Computed values

formula & symmetry & system & method & result & lab value \\
\hline
Cd$_2$NiO$_6$Os & P2$_1$/c, no. 14 & - & r2SCAN & density 8.50 g/cm³; cohesive energy 4.37 eV/atom; states at Fermi level 0.327 per eV per atom & - \\
BSeZr$_2$ & R$\bar{3}$m, no. 166 & NSP calculation & r2SCAN & density 6.41 g/cm³; cohesive energy 6.23 eV/atom; states at Fermi level 0.32 per eV per atom & - \\
KMnCrF6 & F-43m & - & PBE & density 3.25 g/cm³; cohesive energy 4.39 eV/atom & KMnCrF6 (tetragonal): density 3.43 g/cm³ (pycnometry) \\
NaY(CO$_3$)$_2$ (sodium yttrium carbonate) & R$\bar{3}$, no. 148 & - & r2SCAN & density 3.20 g/cm³; cohesive energy 6.03 eV/atom & - \\
F$_5$MnRb$_2$ & P4/mmm, no. 123 & - & r2SCAN+U+rVV10 & density 3.64 g/cm³; energy above competing phases -4 meV/atom & - \\
TaTcTi & I4mm, no. 107 & - & r2SCAN+rVV10 & density 11.38 g/cm³; cohesive energy 7.05 eV/atom; states at Fermi level 0.756 per eV per atom & - \\
BaU2O7 & I41/amd & - & r2SCAN+U & density 7.82 g/cm³; energy above competing phases -16 meV/atom & - \\
GdPt$_2$Si & Pnma, no. 62 & - & r2SCAN & density 13.47 g/cm³; energy above competing phases 3 meV/atom; cohesive energy 6.21 eV/atom; states at Fermi level 0.36 per eV per atom & - \\
BaRb$_2$Sn$_6$ & P$\bar{3}$1m, no. 162 & - & r2SCAN & density 5.02 g/cm³; cohesive energy 2.93 eV/atom; states at Fermi level 0.505 per eV per atom & - \\
BiLiMo$_2$O$_8$ & I$\bar{4}$m2, no. 119 & - & r2SCAN & density 5.04 g/cm³; energy above competing phases 58 meV/atom; cohesive energy 5.13 eV/atom & - \\
F$_8$GeHf & C2/c, no. 15 & - & r2SCAN+rVV10 & density 5.73 g/cm³; cohesive energy 5.09 eV/atom & - \\
Al$_3$F$_{12}$H$_6$LiO$_2$ & R$\bar{3}$m, no. 166 & - & r2SCAN+rVV10 & density 2.51 g/cm³; energy above competing phases 4 meV/atom; cohesive energy 4.59 eV/atom & - \\
cubic antiperovskite Mg$_3$NP & - & - & r2SCAN & density 2.72 g/cm³; energy above competing phases 11 meV/atom & - \\
Hg$_3$SeTe$_2$ & Cc, no. 9 & - & r2SCAN+rVV10 & density 7.91 g/cm³; energy above competing phases 13 meV/atom; cohesive energy 1.84 eV/atom; states at Fermi level 0.01 per eV per atom & - \\
Si2H3IF4 & R3m & - & r2SCAN+D4 & density 2.19 g/cm³; energy above competing phases 31 meV/atom & - \\
Bi$_2$Cl$_3$GaTe$_3$ & P$\bar{3}$, no. 147 & NSP calculation & r2SCAN+rVV10 & density 5.92 g/cm³; cohesive energy 2.88 eV/atom & - \\